When monoclinic Sr2Ra4Se5S in C2/m, monoclinic is calculated with optB88-vdW (remark: doubtful: it includes the strain energy of another functional's geometry), the ΔH_mix relative to Ra2SrS3 (Immm) and Ra2SrSe3 (Immm) is 3.946 meV/atom.

When monoclinic Sr2Ra4Se3S3 in C2, monoclinic is calculated with optB88-vdW (remark: doubtful: it includes the strain energy of another functional's geometry), the ΔH_mix relative to Ra2SrS3 (Immm) and Ra2SrSe3 (Immm) is 6.597 meV/atom.